crystal & symmetry & theory & result \\
\hline
Fe(OH)Br & No. 12 & r2SCAN+U+rVV10 & gain of a spin spiral over the lowest collinear order 0.4 meV per magnetic atom; period of the spin spiral 9 Å; angle from collinear of the spiral's nearest spins that turn 70 °; twist of the spin spiral 396 ° per nm \\
Mn(OH)Cl & No. 186 & r2SCAN+U+rVV10 & gain of a spin spiral over the lowest collinear order 0.4 meV per magnetic atom; period of the spin spiral 5 Å; angle from collinear of the spiral's nearest spins that turn 60 °; twist of the spin spiral 687 ° per nm \\
LiCoPO4 & Pnma & r2SCAN+U & gain of a spin spiral over the lowest collinear order 0.0 meV per magnetic atom; share of a twist's cost that competing couplings take away 85 %; angle from collinear of the spiral's nearest spins that turn 0.00 °; twist of the spin spiral 0 ° per nm \\